Calculated properties

Formula, Symmetry, Case, Method, Remark, Result
intermetallic BaAuCu, P-6m2, "neutral missing Au atom, supercell size: 24 atoms", DFT-r2SCAN, doubtful, "near-Fermi-level density of states (DOS, window half-width ≈ 0.4 eV) 0.427 states/eV per atom"
NiAs-type AlAs, P6_3/mmc, -, DFT-HSE06, doubtful, "near-Fermi-level density of states (DOS, window half-width ≈ 0.4 eV) 0.176 states/eV per atom"
titanium hafnium tantalum selenide (TiHfTaSe6), P3m1, -, TM, -, "near-Fermi-level density of states (DOS, window half-width ≈ 0.4 eV) 0.346 states/eV per atom"
intermetallic DyAgCu3Au, Cm, -, DFT-PBEsol, -, "near-Fermi-level density of states (DOS, window half-width ≈ 0.4 eV) 1.180 states/eV per atom; near-E_F spin polarization -61.07 %; largest on-site spin moment 4.726 Bohr magnetons; excess enthalpy over a mechanical mixture of F-43m DyAgCu4 and F-43m DyAgAu4 -33.69 meV per atom"